| Formula | Case | Theory | Remark | Result |
|---|---|---|---|---|
| LaAlO3 in the amorphous state | reaction La-O + H2O → La-OH + H-O of one molecule with one La-O bond, mean of representative bonds, n = 3 | rev-vdW-DF2 on r2SCAN+rVV10 geometries | the same calculation in r2SCAN+rVV10 missed its lab check on reaction energies; a learned potential made the glass; the search is unsure in glasses with a metal; many such bonds gave no path; at some sites the attacked bond doesn't fully break; at some sites it includes a lasting rearrangement of the glass | E(product) − E(empty glass) − E(free molecule) -0.21 eV |
| (0001) surface of β-Si3N4 bearing 6.0 NH2 and 6.0 NH per square nanometer | band of the antisymmetric N-H stretch of hydrogen-bonded NH2 bonded to two Si (one mode per cell) at the reacting site after the step N-MoCl4* + NH3 → N-MoCl3(NH2)* + HCl (earlier: MoCl5 binds at N-H and loses Cl as HCl; one surface proton had also moved), in-plane cell area of 1.5 nm² | rev-vdW-DF2 | such values missed their lab check in r2SCAN+rVV10; the product may have lower forms | harm. freq. 2777 cm-1 |
| hexagonal gallium nitride | Ru_Ga | r2SCAN with HSE06 band edges + a polaron self-interaction correction | such peaks were too low in GaN | PL band maximum ħω_max for radiative capture of a VBM hole in charge state 0 1.81 eV |
| H/Si(001)-(2×1) with one P atom at the nearest like surface site not directly bonded to the active site | reaction H* + H* → H2(g) (recombinative desorption) at neighbouring atoms of two dimers in one row (Si-H and Si-H), bare P (no H), cell area 2.36 nm² | ωB97M-V//r2SCAN+rVV10 | r2SCAN+rVV10 missed its lab check on barriers | activation energy E_a 2.85 eV; ΔE‡_rev (adsorbed products) 0.20 eV; overall reaction barrier, maximum energy rise from any state to a subsequent state, including product desorption 2.85 eV |
| the aqueous cleavage of the Si-C bond of Si(OH)3-CH2CH2SiH3 (a cluster model of SiC or SiCO) by acid hydrolysis with H3O⁺ | 3 further explicit waters, etchant at 1 mol/L, dissociative path | ωB97M-V/C-PCM//B3LYP-D4 | this method missed its lab check; the change with temperature is unreliable; probably too high, as the hydronium must stay beside the bond | log10 k (Eyring, per bond, k in s⁻¹, 80 °C, 1 M etchant) -17.0; log10 k (Eyring, per bond, k in s⁻¹, 160 °C, 1 M etchant) -13.1 |
| ZnEt2 adsorbed on fluorinated rutile SnO2(110), with 4.7 terminal F and 4.7 bridging F per nm² | undissociated, 0.78 molecules/nm² | r2SCAN+rVV10 | the gap nearly closes, so it's sensitive to the cell and method; at best metastable, as a reacted form is lower in r2SCAN+rVV10 | d_min(Zn_ads-F_surf) 2.03 Å; largest change in Zn–C bond distance upon adsorption 0.116 Å; largest C-C bond length change upon adsorption -0.030 Å |
| Cu adatom on Au(111) | - | transition-state theory on PBEsol with r2SCAN+rVV10's prefactor | the same calculation in r2SCAN+rVV10 missed its lab check on barriers; only a scale, as the barrier is under 3 kT | rate constant k_hop(400 °C) per path, easiest direction 2.5e+11 s⁻¹ |
| 4H-silicon carbide | C_i–F_i, polytype 4H, defect charge -2, total spin 1/2, point group close to Cs | PBEsol on HSE06 geometries | - | net spin magnetization summed over all C sites 0.74 electrons; net spin magnetization summed over all F sites 0.00 electrons; net spin magnetization summed over all Si sites 0.26 electrons |
| interstitial Ga in a-SiN:H with 20 at.% H | charge state +1, averaged over cells | DFT (r2SCAN) | the glass is a bond-switching model | Bader atomic charge of Ga at the TS of the hop 0.85 e; total magnetic moment at the transition state of migration 0 μB; d_min(Ga–X), X = any atom, migration saddle point 1.81 Å; E_strain(TS) of the amorphous host, migration 3.00 eV |
| dissociation of adsorbed CH3C(C)OH into adsorbed CH2C(C)OH and H on Cu(111) | - | optB88-vdW//rev-vdW-DF2 | not checked against measurements | reaction energy for separately adsorbed reactants and products 1.09 eV |
| RP-type layered perovskite Ba2ZrO4 | stress-free P42/ncm structure, axes of the undistorted Ruddlesden-Popper cell, a ≤ b | DFT (LDA) | this method missed its lab check; functionals give different space groups | cell length a 4.141 Å; b lattice parameter 4.141 Å; cell parameter along the c axis 13.208 Å; cell volume divided by the number of formula units 113.25 Å3 |
| α-cristobalite SiO2(101) with 4.9 single silanols per nm² | reaction O-Hf(C5H5)(NMe2)2* + O3 → O-Hf(NMe2)2(C5H5O3)* (oxidant's insertion; following O-H* + HfCp(NMe2)3 → O-Hf(C5H5)(NMe2)2* + HNMe2; the grafted Hf is bonded to one O of the surface), 1.63 nm² cell | transition-state theory on RPBE//r2SCAN+rVV10 | not checked against measurements; a lower path may exist; a spin crossing wasn't calculated; one determinant describes ozone poorly | common logarithm of the barrier-crossing frequency per free site, in s⁻¹, from the gas at 1 Torr and 100 °C -5.5; common logarithm of the barrier-crossing frequency per free site, in s⁻¹, from the gas at 1 Torr and 200 °C -4.1; common logarithm of the barrier-crossing frequency per free site, in s⁻¹, from the gas at 1 Torr and 300 °C -3.2; common logarithm of the barrier-crossing frequency per free site, in s⁻¹, from the gas at 1 Torr and 400 °C -2.5 |